| crystal | system | method | remark | log10 of the upper limit to the high-pressure-limit rate constant (s⁻¹) at 200 °C | log10 of the upper limit to the high-pressure-limit rate constant (s⁻¹) at 300 °C | log10 of the upper limit to the high-pressure-limit rate constant (s⁻¹) at 400 °C |
|---|---|---|---|---|---|---|
| gas-phase reaction SeCl(NHMe) → SeCl + NHMe | - | a collision-limit estimate on PBE0-D3(BJ) | not checked against measurements | -8.7 | -4.1 | -0.8 |
| gas-phase reaction MoCl5(NCMe) → MoCl5 + MeCN | NCMe: acetonitrile | a collision-limit estimate on CCSD(T)//PBE0-D3(BJ) | not checked against measurements | 11.1 | 12.3 | 13.1 |
| gas-phase reaction Ta(nPr)F4 → TaF4 + nPr | - | a collision-limit estimate on ωB97M(2)//PBE0-D3(BJ) | not checked against measurements | -11.8 | -6.3 | -2.5 |
| gas-phase reaction W(CO)5(OH2) → W(CO)5 + H2O | - | a collision-limit estimate on ωB97M(2)//PBE0-D3(BJ) | not checked against measurements | 6.4 | 8.2 | 9.4 |